{"formula": "Cu2O(100) with a bridging OH density of 5.6 nm⁻², as a model of the native oxide on Cu", "case": "reaction O-[C3H9Si]* + MoCl5 → O-MoCl4* + [C3H9Si]Cl at a full inhibitor layer of (dimethylamino)trimethylsilane (bound by SiMe3(NMe2) + H* → SiC3H9* + C2H7N; 2.8 per nm²), less one molecule per cell,, surface cell area 1.43 nm²", "xc": "rev-vdW-DF2//r2SCAN+rVV10", "remark": "not checked against measurements; an unconfirmed saddle", "ΔETS (vs. separated reactants) [eV]": 0.41, "ETS − EIS, with the adsorbed state as initial state (IS) [eV]": 1.94}
{"formula": "CH3C(N)NH2 adsorbed on the Co (0001) facet", "xc": "rev-vdW-DF2", "net Bader charge of the adsorbate [e]": -0.36, "ΔΦ_ads at an area of 0.85 nm² per adsorbate [eV]": -1.58, "highest harmonic wavenumber of the adsorbate [cm^-1]": 3564}